First-principles data

Q: What does r²SCAN give for the gadolinium ruthenium oxide Gd3RuO6 in P21/c?
A: The crystal density is 8.43 g/cm^3, the signed distance to the hull of all other phases (positive above) is 152 meV atom⁻¹ and the E_coh per atom is 6.48 eV atom⁻¹.

Q: What does r2SCAN+rVV10 give for the silver bismuth gallium oxide AgBi2GaO5 in P21/c?
A: The crystal density is 8.36 g/cm^3, the signed distance to the hull of all other phases (positive above) is 87 meV atom⁻¹ and the E_coh per atom is 4.15 eV atom⁻¹.

Task: estimate the r²SCAN result for the platinum hafnium iridium oxide PtHfIrO6 in Pca21.
Answer: crystal density 10.91 g/cm^3, signed distance to the hull of all other phases (positive above) 69 meV atom⁻¹ and E_coh per atom 5.75 eV atom⁻¹

Q: What does r2SCAN+rVV10 give for WOSe in Pmm2?
A: The crystal density is 9.38 g/cm^3, the signed distance to the hull of all other phases (positive above) is 163 meV atom⁻¹, the E_coh per atom is 5.87 eV atom⁻¹ and the DOS at the Fermi level is 0.11 per eV per atom.

Task: estimate the r2SCAN+rVV10 result for the bismuth zirconium tin sulfide Bi2ZrSnS6 in P21/m.
Answer: crystal density 5.37 g/cm^3, signed distance to the hull of all other phases (positive above) 39 meV atom⁻¹ and E_coh per atom 4.14 eV atom⁻¹

Task: estimate the r²SCAN result for SrAl2S4 in I-4.
Answer: crystal density 2.63 g/cm^3 and E_coh per atom 4.61 eV atom⁻¹

Task: estimate the r²SCAN result for the strontium manganese oxide SrMnO2 in Pna21.
Answer: crystal density 4.43 g/cm^3, signed distance to the hull of all other phases (positive above) 106 meV atom⁻¹ and E_coh per atom 5.06 eV atom⁻¹

Task: estimate the r²SCAN result for FePd6Au intermetallic in I41/amd.
Answer: crystal density 12.33 g/cm^3, signed distance to the hull of all other phases (positive above) 26 meV atom⁻¹, E_coh per atom 4.19 eV atom⁻¹ and DOS at the Fermi level 0.62 per eV per atom

Task: estimate the r²SCAN result for the molybdenum nickel silicide Mo2Ni3Si in P63/mmc.
Answer: crystal density 9.11 g/cm^3, E_coh per atom 5.33 eV atom⁻¹ and DOS at the Fermi level 0.71 per eV per atom

Q: What does r2SCAN+rVV10 give for the mercury beryllium oxide HgBeO2 in Immm?
A: The crystal density is 7.19 g/cm^3, the signed distance to the hull of all other phases (positive above) is 204 meV atom⁻¹ and the E_coh per atom is 4.11 eV atom⁻¹.

Task: estimate the r²SCAN result for LuTh3Cr8Al6C6 in Cm.
Answer: crystal density 7.22 g/cm^3, signed distance to the hull of all other phases (positive above) 32 meV atom⁻¹, E_coh per atom 5.19 eV atom⁻¹ and DOS at the Fermi level 0.27 per eV per atom

Task: estimate the r2SCAN+rVV10 result for MnGeSi2N5 in Cm.
Answer: crystal density 4.76 g/cm^3, signed distance to the hull of all other phases (positive above) 146 meV atom⁻¹ and E_coh per atom 5.34 eV atom⁻¹

Task: estimate the r²SCAN result for the calcium magnesium rhodium oxide CaMgRh2O5 in C2/m.
Answer: crystal density 6.06 g/cm^3, signed distance to the hull of all other phases (positive above) 55 meV atom⁻¹ and E_coh per atom 5.11 eV atom⁻¹

Task: estimate the r²SCAN result for In2Ge3N4 in C2/m.
Answer: crystal density 5.96 g/cm^3, signed distance to the hull of all other phases (positive above) 87 meV atom⁻¹, E_coh per atom 3.99 eV atom⁻¹ and DOS at the Fermi level 0.12 per eV per atom

Q: What does r2SCAN+rVV10 give for the silver gallium iodide Ag3GaI4 in P63mc?
A: The crystal density is 5.09 g/cm^3, the signed distance to the hull of all other phases (positive above) is 162 meV atom⁻¹ and the E_coh per atom is 2.49 eV atom⁻¹.

Task: estimate the r2SCAN+rVV10 result for CdIn4As4Te in I-4.
Answer: crystal density 5.64 g/cm^3, signed distance to the hull of all other phases (positive above) 45 meV atom⁻¹ and E_coh per atom 3.01 eV atom⁻¹

Task: estimate the r²SCAN result for lithium osmate in R-3.
Answer: crystal density 7.53 g/cm^3, signed distance to the hull of all other phases (positive above) 67 meV atom⁻¹ and E_coh per atom 5.09 eV atom⁻¹

Q: What does r²SCAN give for the hafnium tantalum aluminum silicide Hf3Ta2Al2Si in Cmcm?
A: The crystal density is 11.12 g/cm^3, the signed distance to the hull of all other phases (positive above) is -4 meV atom⁻¹, the E_coh per atom is 6.39 eV atom⁻¹ and the DOS at the Fermi level is 0.34 per eV per atom.

Task: estimate the r2SCAN+rVV10 result for CdBr3Cl2 in P-1.
Answer: crystal density 3.95 g/cm^3, signed distance to the hull of all other phases (positive above) 71 meV atom⁻¹ and E_coh per atom 2.04 eV atom⁻¹

Task: estimate the r²SCAN result for Tl2MoO6 in C2/c.
Answer: crystal density 7.85 g/cm^3, signed distance to the hull of all other phases (positive above) 75 meV atom⁻¹ and E_coh per atom 4.27 eV atom⁻¹

Q: What does r2SCAN+rVV10 give for titanium(IV) selenide in R-3c?
A: The crystal density is 4.91 g/cm^3, the signed distance to the hull of all other phases (positive above) is 17 meV atom⁻¹, the E_coh per atom is 4.73 eV atom⁻¹ and the DOS at the Fermi level is 0.19 per eV per atom.
In the lab, TiSe2 (P-3m1) shows a cohesive energy of 4.49 eV per atom (heats of formation). In the lab, TiSe2 (hexagonal, P-3m1) shows a density of 5.26 g/cm³.

Q: What does r²SCAN give for rhombohedral dichromium trisulfide in R-3?
A: The crystal density is 3.86 g/cm^3, the signed distance to the hull of all other phases (positive above) is -52 meV atom⁻¹ and the E_coh per atom is 4.21 eV atom⁻¹.
Measurements on Cr2S3 (R-3) find a density of 3.77 g/cm³ (rhombohedral). Measurements on Cr2S3 (phase not stated) find a cohesive energy of 4.05 eV per atom (heats of formation).

Task: estimate the r²SCAN result for Cu4Mg3Fe2Al8Te20 in I-42m.
Answer: crystal density 4.79 g/cm^3, signed distance to the hull of all other phases (positive above) 37 meV atom⁻¹ and E_coh per atom 3.31 eV atom⁻¹

Task: estimate the r²SCAN result for FePd3Al4 in R3.
Answer: crystal density 7.10 g/cm^3, E_coh per atom 4.59 eV atom⁻¹ and DOS at the Fermi level 0.412 per eV per atom

Q: What does r²SCAN give for Ge2IrO6 in Pbcn?
A: The crystal density is 8.26 g/cm^3, the signed distance to the hull of all other phases (positive above) is 110 meV atom⁻¹ and the E_coh per atom is 4.97 eV atom⁻¹.

Task: estimate the r2SCAN+rVV10 result for the magnesium chromium zirconium telluride MgCr2ZrTe5 in C2/m.
Answer: crystal density 6.09 g/cm^3, signed distance to the hull of all other phases (positive above) 51 meV atom⁻¹, E_coh per atom 3.80 eV atom⁻¹ and DOS at the Fermi level 0.43 per eV per atom

Task: estimate the r²SCAN result for MgIn2Ga intermetallic in P4/mmm.
Answer: crystal density 6.04 g/cm^3, signed distance to the hull of all other phases (positive above) 74 meV atom⁻¹, E_coh per atom 2.37 eV atom⁻¹ and DOS at the Fermi level 0.33 per eV per atom

Q: What does r2SCAN+rVV10 give for the scandium indium selenide ScIn3Se6 in Pm?
A: The crystal density is 5.32 g/cm^3, the signed distance to the hull of all other phases (positive above) is 23 meV atom⁻¹ and the E_coh per atom is 3.81 eV atom⁻¹.

Q: What does r2SCAN+U give for the gallium chromium oxide Ga2CrO5 in C2/m?
A: The crystal density is 5.71 g/cm^3, the signed distance to the hull of all other phases (positive above) is 62 meV atom⁻¹ and the DOS at the Fermi level is 0.16 per eV per atom.

Q: What does r²SCAN give for the potassium sodium nickel oxide K2NaNi3O6 in P-1?
A: The crystal density is 3.69 g/cm^3 and the E_coh per atom is 4.14 eV atom⁻¹.

Task: estimate the r2SCAN+rVV10 result for the zirconium selenide Zr3Se5 in Cc.
Answer: crystal density 5.76 g/cm^3, signed distance to the hull of all other phases (positive above) 0 meV atom⁻¹, E_coh per atom 5.52 eV atom⁻¹ and DOS at the Fermi level 0.46 per eV per atom

Q: What does r2SCAN+rVV10 give for Bi2PN in P1?
A: The crystal density is 7.86 g/cm^3, the signed distance to the hull of all other phases (positive above) is 78 meV atom⁻¹, the E_coh per atom is 3.47 eV atom⁻¹ and the DOS at the Fermi level is 0.05 per eV per atom.